Calculated properties

| Formula | Symmetry | Case | Theory | Remark | Electron work function [eV] |
|---|---|---|---|---|---|
| MgScHf (100) surface | P4/nmm | 9.5 Å thin film | GGA-PBEsol | - | 3.36 |
| NbRh | - | (101) slab, ~11 Å thick, outermost Nb replaced by Ta | optB86b-vdW | - | 4.67 |
| BaAuNiSn2 | - | (100) slab, ~9 Å thick, indexed on the ordered crystal's axes | HSE06 | - | 3.73 |
| MgScIr2Ga2 | P-3m1 | (11-20) surface, 8.7 Å film | optB88-vdW | - | 4.21 |
| VPtSe3Te | - | I_Se defect (site 3 of 3) in a sheet, I doping level: 16.7% | N12-SX | doubtful: this k-mesh is coarse for a metal | 4.51 |
| RhNi3 (111) surface | Pm-3m | 4.1 Å thin film | HSEsol | - | 4.77 |
| Nb4Pt (100) surface | Fmmm | 3.4 Å thin film | r²SCAN | - | 3.71 |
| CrRu2 (100) surface | C2/m | 13.9 Å thin film | v2-sregTM | - | 4.52 |
| TiWCu | - | (100) film, about 8 Å thick (on the ordered crystal's own axes), with Ag for the outermost Cu | HSE12s | doubtful: the cells may be in different spin or electronic states, so their differences needn't come from the stated change | 3.80 |
| La4Pd2Sn5 | C2/m | (110) surface, 12.9 Å film | r²SCAN+SOC | - | 3.87 |
| Ta4VGe3 (101) surface | I4/mcm | 11.1 Å thin film | vdW-DF3-opt1 | - | 4.45 |
| ScPt3Al2 (10-10) surface | P63/mmc | 3.7 Å thin film | GGA-PBEsol | - | 4.49 |
| Ta3NbV (100) surface | C2/m | 6.6 Å thin film | r²SCAN | - | 3.70 |
| Y3Ru2Zn (110) surface | P4/mmm | 7.2 Å thin film | r²SCAN+SOC | - | 3.73 |
| Cr3Rh7 | C2/m | (110) surface, 14.4 Å film | r²SCAN | not the ground state; doubtful | 4.62 |
| Cu5Sb | - | (010) slab, ~8 Å thick, outermost Sb replaced by As | GGA-PBEsol | - | 4.61 |
| BaSr2Ag6 (10-10) surface | P6/mmm | 21.4 Å thin film | HSE06 | - | 3.19 |
| ZrSnTeS3 | - | two-dimensional crystal | HSE06 | doubtful | 5.66 |
| Ag3Cu2Al2 (11-20) surface | R3m | 4.2 Å thin film | LDA | - | 4.73 |
| NiSn3 (0001) surface | P63/m | 7.9 Å thin film | HSE06 | - | 4.10 |
| TiRhAs (10-10) surface | P-62m | 5.6 Å thin film | r²SCAN+SOC | - | 4.11 |
| Li2CdGe | Fm-3m | (110) surface, 9.0 Å film | r²SCAN+rVV10 | - | 3.58 |
| Hf2Pd2Au (001) surface | Cmcm | 9.7 Å thin film | optB88-vdW | - | 3.98 |
| SrAu4ZnIn | I-4m2 | (100) surface, 3.5 Å film | GGA-PBEsol | doubtful | 4.91 |
| PdAuAg | - | (100) film, about 9 Å thick (on the ordered crystal's own axes) | r²SCAN | - | 4.91 |
| Ir3Pt (11-20) surface | R-3m | 8.2 Å thin film | HSE03 | - | 5.03 |
| Pt4CuAl3 (100) surface | Fmmm | 9.9 Å thin film | HSE06 | - | 4.92 |
| InSn3Se4 | P4/mmm | (110) surface, 8.9 Å film | LDA | - | 4.49 |
| Lu2SnCl2 | P-3m1 | sheet, 1 layer | r²SCAN | - | 3.45 |
| BaNiGa2 (10-10) surface | R-3m | 3.6 Å thin film | GGA-PBEsol | - | 3.51 |
| CaGa4 (010) surface | C2/m | 12.1 Å thin film | SCAN+rVV10 | - | 4.08 |
| MnCoZn2 | I4/mmm | (100) surface, 3.6 Å film | GGA-PBEsol | - | 4.26 |